crystal & symmetry & method & compression modulus [GPa] \\
\hline
tetragonal Al2Ba3O6 & I4/mmm & r2SCAN+rVV10 & 117 \\
cubic GaPt7 & Fm-3m & r2SCAN & 255 \\
cubic In4S4Sn & Pa-3 & r2SCAN & 29 \\
tetragonal Ge2LiNi4 & P42/mnm & r2SCAN & 141 \\